DFT results

## α-cristobalite SiO2(101) with 4.9 single silanols per nm², band of the scissor of CH2 bonded to C and N (mixed with the antisymmetric deformation of CH3 bonded to C; 2 modes per cell) at the reacting site after the step O-SiMe3* + SiH2(NEt2)2 → O-SiH2(NEt2)* + SiMe3(NEt2) (earlier: SiMe3(NMe2) binds at O-H and loses NMe2 as HNMe2), 1.6 nm² cell
r2SCAN+rVV10 results
remark: not checked against measurements; the product may have lower forms
infrared intensity (per cell, field normal to the surface): 0.2 km/mol